compound & system & method & remark & log10 of the zero-point-corrected forward rate per second (at 125 °C) & log10 of the zero-point-corrected forward rate per second (at 400 °C) & log10 of the zero-point-corrected reverse rate per second (at 125 °C) & log10 of the zero-point-corrected reverse rate per second (at 400 °C) \\
\hline
O dangling bond attached through one Ge back-bond near the GeO2/Ge(110) interface & 1.8 Å into the amorphous GeO2 from interface 1, total charge 0, reaction: O-H → bare O + H in a nearby bond & RPBE + transition-state theory with a kT/h prefactor & one path at one site in one model; not checked against measurements & -20.1 & -6.4 & 3.9 & 7.8 \\